Formula; System; Method; Remark; Distance from N to its nearest bonded C neighbour [Å]; Distance from N to its farthest bonded C neighbor [Å]; N–Si bond length [Å]; Vertical offset Δz from the highest non-H atom of the pre-adsorption surface [Å]
pristine Cu2O(111); "N atom (in C8H21N2Si; bonded to 2 C and Si) of reacted SiH2(NEt2)2 (split into C8H21N2Si (on Cu and O) and H (on Cu)), adsorbate coverage of 0.81 per nm²"; r2SCAN+rVV10; "another termination may be more stable; the surface is metastable, as it has a lower form; includes a rearrangement of the slab; other products may be lower"; 1.46; 1.47; 1.70; 2.6